Computed values

1. tetragonal HfRuIrSi$_{2}$ in I-4m2: DFT (LDA) mean atomic volume 15 Å³ per atom
2. AuInTe2 in R3m: DFT-PBEsol mean atomic volume 33 Å³ per atom
3. monoclinic Cu$_{2}$ZnSiS$_{2}$Te$_{2}$ in C2, +0.75% biaxial strain in the (001) plane: vdW-DF-cx mean atomic volume 22 Å³ per atom
4. Zr4RhIn in P4/mmm: DFT (LDA) mean atomic volume 20 Å³ per atom